C4H6N2Te2Ge in Pmmn by rVV10 (remark: doubtful: it relaxed to a cell whose proportions differ from the given one's by over 8%) → energy of formation 0.11 eV per atom
TlRhNbLi in F$\bar{4}$3m by rSCAN → energy of formation -0.22 eV per atom
PdMn$_2$Hf$_3$ in P4/mmm by MACE-MPA-0 (machine-learned potential) → energy of formation -0.39 eV per atom
Al$_5$N$_2$P$_2$Sb in R3m by HSE06 hybrid DFT (remark: doubtful: it includes the strain energy of another functional's geometry) → energy of formation -0.47 eV per atom